When the Y-Co-Zn compound Y4Co3Zn [Pmm2] is calculated with r2SCAN, the C44 is 32.0 GPa, the C55 is 31.9 GPa and the C66 is 37.0 GPa.

We ran r2SCAN on Y5ZrRu6 [Immm] and found that its C11 is 200 GPa, its C12 is 73.1 GPa, its C13 is 114 GPa, its C22 is 238 GPa, its C23 is 74.0 GPa and its C33 is 200 GPa.